With r2SCAN+rVV10, we obtain for zirconium tritelluride (P21/m, #11) an avg. on-site spring constant k of Zr of 152 N/m and an avg. on-site spring constant k of Te of 91 N/m.

Calculations on lithium orthoantimonate (P2/c, #13) with r2SCAN meta-GGA yield an avg. on-site spring constant k of Li of 56 N/m, an avg. on-site spring constant k of Sb of 634 N/m and an avg. on-site spring constant k of O of 212 N/m.

With r2SCAN meta-GGA, we obtain for Sr2NbWN5 (Cmc21, #36) an avg. on-site spring constant k of Sr of 113 N/m, an avg. on-site spring constant k of Nb of 422 N/m, an avg. on-site spring constant k of W of 779 N/m and an avg. on-site spring constant k of N of 247 N/m.

With r2SCAN meta-GGA, we obtain for K3Cr11S18 (C2/m, #12) an avg. on-site spring constant k of K of 25 N/m, an avg. on-site spring constant k of Cr of 185 N/m and an avg. on-site spring constant k of S of 144 N/m.

With r2SCAN+U, we obtain for BaMn2(P2O7)2 (P-1, #2) an avg. on-site spring constant k of Ba of 80 N/m, an avg. on-site spring constant k of Mn of 328 N/m, an avg. on-site spring constant k of P of 997 N/m and an avg. on-site spring constant k of O of 359 N/m.

With r2SCAN meta-GGA, we obtain for CuTh2(PO4)3 (C2/c, #15) an avg. on-site spring constant k of Cu of 178 N/m, an avg. on-site spring constant k of Th of 299 N/m, an avg. on-site spring constant k of P of 999 N/m and an avg. on-site spring constant k of O of 333 N/m.

With r2SCAN meta-GGA, we obtain for CsSr(N3)3 (C2/c, #15) an avg. on-site spring constant k of Cs of 30 N/m, an avg. on-site spring constant k of Sr of 90 N/m and an avg. on-site spring constant k of N of 693 N/m.

Calculations on InSbSe (Cm, #8) with r2SCAN+rVV10 yield an avg. on-site spring constant k of In of 126 N/m, an avg. on-site spring constant k of Sb of 111 N/m and an avg. on-site spring constant k of Se of 109 N/m.

With r2SCAN meta-GGA, we obtain for LiSr2CoN2 (P42/mnm, #136) an avg. on-site spring constant k of Li of 56 N/m, an avg. on-site spring constant k of Sr of 106 N/m, an avg. on-site spring constant k of Co of 226 N/m and an avg. on-site spring constant k of N of 163 N/m.

Calculations on Sr3Te2S (P-3m1, #164) with r2SCAN+rVV10 yield an avg. on-site spring constant k of Sr of 70 N/m, an avg. on-site spring constant k of Te of 75 N/m and an avg. on-site spring constant k of S of 61 N/m.

Calculations on Zn2VO4 (C2/m, #12) with r2SCAN+U yield an avg. on-site spring constant k of Zn of 173 N/m, an avg. on-site spring constant k of V of 314 N/m and an avg. on-site spring constant k of O of 208 N/m.

Calculations on GeSbP (Pm, #6) with r2SCAN+rVV10 yield an avg. on-site spring constant k of Ge of 180 N/m, an avg. on-site spring constant k of Sb of 117 N/m and an avg. on-site spring constant k of P of 155 N/m.